DFT results

Compound, Symmetry, Case, Method, Remark, Result
GaIn3Se4, "P3m1, #156", -, PBE+D3(BJ), -, directionally averaged hole effective mass (harmonic mean) 0.121 m_e
AlGaIn4N6, "Cm, #8", -, DFT-r2SCAN, -, directionally averaged hole effective mass (harmonic mean) 0.264 m_e
InSc5N6, "Cmmm, #65", -, optB88-vdW, doubtful, directionally averaged hole effective mass (harmonic mean) 0.516 m_e
Zn2CdMg3S6, "P3m1, #156", -, revPBE, -, directionally averaged hole effective mass (harmonic mean) 0.663 m_e
Pb2TiSnO6, Pmm2, -, DFT-PBEsol, -, directionally averaged hole effective mass (harmonic mean) 0.557 m_e
GePH6F, -, sheet, PBE+D2, doubtful, directionally averaged hole effective mass (harmonic mean) 4.967 m_e
MnS, R-3m, -1.2% biaxial strain in the (0001) plane, DFT-PBEsol, doubtful: the gap is so narrow that the bands may be inverted, directionally averaged hole effective mass (harmonic mean) 0.208 m_e
ZnCd3S4, P-43m, -, PBE+D3, -, directionally averaged hole effective mass (harmonic mean) 0.328 m_e
YGaN2, "P3m1, #156", -, DFT-PBEsol, doubtful, directionally averaged hole effective mass (harmonic mean) 1.681 m_e
ZnMg5O6, "P-3m1, #164", -, DFT-r2SCAN, -, directionally averaged hole effective mass (harmonic mean) 1.759 m_e
AlN, -, at a pressure of 12 GPa, DFT-PBEsol, -, directionally averaged hole effective mass (harmonic mean) 0.669 m_e
SnCdMg2S4, "Pmm2, #25", -, vdW-DF, doubtful, directionally averaged hole effective mass (harmonic mean) 0.666 m_e
ZnMgO2, "P-3m1, #164", uniaxial strain ∥ [11-20]: +2.4%, r²SCAN+D3(BJ)-ATM, -, directionally averaged hole effective mass (harmonic mean) 1.289 m_e; E_strain 4.350 meV per atom; uniaxial stress (tension positive) 6.027 GPa
GeSi4, R3m, +2% uniaxial strain along [0001], GFN1-xTB (tight binding), -, directionally averaged hole effective mass (harmonic mean) 0.277 m_e; E_strain 3.673 meV per atom; uniaxial stress (tension positive) 2.612 GPa
Ti2PbSrO6, "P4/mmm, #123", -, DFT-PBE, doubtful, directionally averaged hole effective mass (harmonic mean) 1.476 m_e
K4Cl3Br, "Pmmm, #47", +1.2% (010) biaxial strain, LAK, -, directionally averaged hole effective mass (harmonic mean) 1.039 m_e
Al3B5N8, "Amm2, #38", at a pressure of 4 GPa, PBEsol+D3(BJ), doubtful, directionally averaged hole effective mass (harmonic mean) 1.001 m_e
NbTaLiNaO6, "R3, #146", -, DFT-PBEsol, -, directionally averaged hole effective mass (harmonic mean) 2.250 m_e
GeSi3O8, C2, "-1.5% uniaxial strain along [010], other dimensions held", optB88-vdW, -, directionally averaged hole effective mass (harmonic mean) 2.383 m_e; E_strain 0.510 meV per atom; uniaxial stress (tension positive) -0.654 GPa
BaPbZr2O6, Pmm2, -, DFT-PBE, -, directionally averaged hole effective mass (harmonic mean) 0.714 m_e
Cd2I3Cl, "R-3m, #166", "ε_biax = +1.6% in the (0001) plane, all other strains zero", PBE+D3(BJ), doubtful, directionally averaged hole effective mass (harmonic mean) 0.713 m_e
Lu4Ag2LiCuS8, Cm, -0.75% biaxial strain in the (001) plane, PBEsol+D3(BJ), -, directionally averaged hole effective mass (harmonic mean) 0.482 m_e
Al3GaInP5, "Imm2, #44", -, revPBE+D3(BJ), -, directionally averaged hole effective mass (harmonic mean) 0.321 m_e
HfZrTi2O8, Cmm2, -1% uniaxial strain along [100], MS2, -, directionally averaged hole effective mass (harmonic mean) 2.151 m_e